Computed values

wurtzite GaN (P63mc), vacancy of Ga next to interstitial F, charge +1, spin 3/2, about C3v symmetry, nucleus: Ga with 4 N at 1.93 to 1.94 Å, 1.93 Å from the atom with the most spin, mean of 3 alike / hybrid DFT (HSE06) (remark: a state with opposed spins is lower; the ground state is unsure; the isotropic part lacks core polarization) / isotropic ⁶⁹Ga hyperfine coupling a: -33.0 MHz / axial ⁶⁹Ga hyperfine coupling b (A∥ = a + 2b): 1.22 MHz
amorphous indium-zinc oxide (2:1 In:Zn), In atom (bonded to 5 O and 1 H; to 6 O without the defect; 1.84 Å from the defect) at an O vacancy holding one H (charge +1; as H on metal; the missing O was bonded to 3 In and 1 Zn; nearest metals Zn at 2.2 Å, In at 2.2 Å, In at 2.3 Å, In at 2.3 Å and Zn at 3.4 Å) / HSE06 on r2SCAN geometries (remark: such values missed their lab check, which had only other elements; a learned potential made the glass; the sign means little, as η is near 1) / quadrupole coupling C_Q of ¹¹⁵In: 177 MHz
HfO₂ (#29), missing Hf atom, net spin 1 μB at charge -1 and 0 μB at charge -2 / DD-r2SCAN (remark: from an extrapolated curve; such barriers missed their lab check, and real ones can be far lower) / classical capture barrier from the configuration-coordinate curves (hole capture at charge -2): 0.13 eV
HCl on clean Nb(110), coverage 0.81 per nm², intact / rev-vdW-DF2 (remark: the same calculation in r2SCAN+rVV10 missed its lab check; at best metastable, as a reacted form is lower in r2SCAN+rVV10) / adsorption energy (negative if bound): -0.29 eV
O vacancy in amorphous In–Ga–Zn–O with a cation ratio In:Ga:Zn of 3:1:2, mean over sites / DD-PBE0 + transition-state theory with r2SCAN prefactors (remark: a learned potential made the glass; not checked against measurements) / log10 of the lowest-barrier hop's rate per second (charge +2, the vacancy moves, at 100 °C): 4.0 / log10 of the lowest-barrier hop's rate per second (charge +2, the vacancy moves, at 250 °C): 6.5 / log10 of the lowest-barrier hop's rate per second (charge +2, the vacancy moves, at 400 °C): 8.0
6L-MoS₂ in the AbA–BcB–CaC–AbA–BcB–CaC stacking configuration, sites lettered from the bottom, anions in capitals / rev-vdW-DF2 with spin-orbit coupling (remark: not checked against measurements) / calculated band gap: 0.80 eV
gas-phase dissociative ionization e⁻ + SiMe2(iPr) → SiMe2 + iPr⁺ + 2 e⁻ / B2GP-PLYP-D3(BJ)//ωB97X-D3(BJ) (remark: not checked against measurements) / thermochemical threshold energy at 0 K: 9.71 eV
the reaction CH2C(CH)CH2* → CH2CCH2* + CH* on Si-terminated tetragonal WSi2(112) / harmonic transition-state theory on RPBE//rev-vdW-DF2 (remark: the surface itself rearranges; the barrier may be too low, as DFT didn't follow the whole path) / log10 of the backward rate constant in s⁻¹ (300 °C, per site at unit coverages): -0.4